Computed values

HSE gives orthorhombic AlPb2TaO6 (Pmm2) a computed largest eigenvalue gap in the neighborhood of the Fermi level of 2.578 eV and a computed energy gap between occupied and unoccupied states of 2.578 eV.

GGA-PBEsol predicts that a (100) slab of orthorhombic Ag5Cl3Br2 (Immm) (3.9 Å thick film) has a valence band maximum below the vacuum level of 6.3 eV.

LDA gives a (110) slab of zincblende InSb (13.9 Å thick film) (remark: doubtful: it includes the strain energy of another functional's geometry) a γ_surf of 0.5 J/m2.

GGA-PBE gives tetragonal In2GaSb3 (I-4m2) a length of lattice vector a of 4.605 Å, a lattice parameter c of 19.43 Å, a density of 5.357 g/cm^3, a mean distance to the closest neighbouring atom of 2.795 Å and a shortest interatomic distance of 2.737 Å.

GGA-PBE gives substitutional Cd on the Al site (CdAl) (site 3 of 4) in monoclinic InAl4Sb5 (Cm) (1 of 12 replaced) (remark: doubtful) a computed largest eigenvalue gap in the neighborhood of the Fermi level of 0.712 eV.

PET-OMat-S (machine-learned potential) predicts that the (001) surface of MnP-type WP (Pnma) (9.3 Å film) has a γ_surf of 2.0 J/m2.

Experiment gives bulk PdCu3 (Fm-3m) a band gap of 0 eV (a metal, no gap). LDA gives the (111) surface of L12 PdCu3 (Pm-3m) (8.6 Å film) a computed energy gap of 0.0 eV.

GGA-PBE gives TaPb2SiGe4 (P-42m) an E_f of 0.5 eV per atom.

RPBE predicts that a (110) slab of tetragonal HfTiN2 (P4/mmm) (6.6 Å thick film) (remark: doubtful: it includes the strain energy of another functional's geometry) has a γ_surf of 1.0 J/m2.

PBE+D3(BJ) gives a nanosheet of monoclinic TaSnS4 (P2/m) (1-layer slab) a DOS within ~0.2 eV of E_F of 0.409 states/eV per atom.

As measured, KCl (Fm-3m) has a surface energy of 0.11 J/m² (298 K). GGA-PBEsol predicts that a (110) slab of B2 KCl (Pm-3m) (13.6 Å thick film) (remark: doubtful: it includes the strain energy of another functional's geometry) has a γ_surf of 0.2 J/m2.

GGA-PBE gives a (100) slab of tetragonal Mg2SnSiN4 (I-4) (9.5 Å thick film) a conduction band minimum below the vacuum level of 5.3 eV.

When the (100) surface of Sn (I41/amd) is measured, the work function is 4.4 eV ((100) face). LDA gives the (100) surface of β-Sn (I41/amd) (14.8 Å film) a workfunction of 4.4 eV.

LDA predicts that monoclinic HfZrSe2Te2 (C2/m) has a DOS within ~0.2 eV of E_F of 0.208 states/eV per atom.

SevenNet-0+D3(BJ) (machine-learned potential) gives a neutral O vacancy (site 2 of 2) in Li2TaSbO6 (R3) (40-atom cell, from the pure elements) a ΔE_f of 4.1 eV.

r²SCAN predicts that substitutional Pd on the Pt site (PdPt) (site 4 of 4) in monoclinic Zr3TiPt4Si4 (Pm) (1 of 8 replaced) has an energy of substitution of 0.5 eV.